Simulation summary

crystal & system & method & remark & result \\
\hline
F-terminated α-Al$_2$O$_3$(0001) (15.3 F/nm²) & reaction Al(OH)2* + F* + H2O(g) → Al(OH)3* + HF(g) at a top Al atom (originally bonded to 3 O and 3 F), 1.37 nm² supercell & r2SCAN+rVV10 & not checked against measurements & reaction energy of the ligand's uptake 0.34 eV \\
β-Si$_3$N$_4$(0001) with Si-H and NH surface densities of 6.0 and 6.0 nm⁻² & reaction Si-H* + aniline → Si-NHPh* + H2, 1.50 nm² slab cell, gas phase at 10 Pa & transition-state theory on HSE06-D3(BJ)//r2SCAN+rVV10 & not checked against measurements & Arrhenius activation energy of desorption of the gaseous product (250 °C) 0.02 eV; log10 of the rate constant of desorption of the gaseous product in s⁻¹ (250 °C) 12.7 \\